formula & symmetry & system & theory & remark & result \\
\hline
LiSrSb & Pnma & valence-band holes & r²SCAN+SOC & The undoped crystal's own electrons and holes change the coefficient by 10 μV/K or more up to 10¹⁸ per cm³ at 900 K, and the second set's often at heavier doping and lower temperature too. Those values hang on the gap, and on giving electrons and holes the same relaxation time. r2SCAN usually makes a gap too narrow. HSE06 gives these bands a gap of 1.01 eV & thermoelectric power (TEP) at 900 K with doping of 1e+18 per cubic centimetre 486 uV/K; thermoelectric power (TEP) at 900 K with doping of 1e+19 per cubic centimetre 347 uV/K; thermoelectric power (TEP) at 900 K with doping of 1e+20 per cubic centimetre 175 uV/K \\
K2Zr(BO3)2 & R-3m & holes & HSE06+SOC & - & thermoelectric power (TEP) at 900 K with doping of 1e+18 per cubic centimetre 728 uV/K; thermoelectric power (TEP) at 900 K with doping of 1e+19 per cubic centimetre 530 uV/K; thermoelectric power (TEP) at 900 K with doping of 1e+20 per cubic centimetre 332 uV/K; thermoelectric power (TEP) at 900 K with doping of 1e+21 per cubic centimetre 141 uV/K \\
calcium hexafluoroarsenate (Ca(AsF6)2) & P-4m2 & valence-band holes & HSE06+SOC & The holes are so heavy that they may hop rather than move in bands, which the calculation assumes & thermoelectric power (TEP) at 900 K with doping of 1e+18 per cubic centimetre 884 uV/K; thermoelectric power (TEP) at 900 K with doping of 1e+19 per cubic centimetre 685 uV/K; thermoelectric power (TEP) at 900 K with doping of 1e+20 per cubic centimetre 487 uV/K; thermoelectric power (TEP) at 900 K with doping of 1e+21 per cubic centimetre 289 uV/K \\
WC-type NbN & P-6m2 & holes & r²SCAN+SOC & The undoped crystal's own electrons and holes change the coefficient by 10 μV/K or more up to 10²⁰ per cm³ at 300 K, up to 10²¹ at 600 K and up to 10²¹ at 900 K, and the second set's often at heavier doping and lower temperature too. Those values hang on the overlap, and on giving electrons and holes the same relaxation time. r2SCAN can close a real gap. HSE06 gives these bands no gap & thermoelectric power (TEP) at 900 K with doping of 1e+18 per cubic centimetre 61 uV/K; thermoelectric power (TEP) at 900 K with doping of 1e+19 per cubic centimetre 61 uV/K; thermoelectric power (TEP) at 900 K with doping of 1e+20 per cubic centimetre 67 uV/K; thermoelectric power (TEP) at 900 K with doping of 1e+21 per cubic centimetre 93 uV/K \\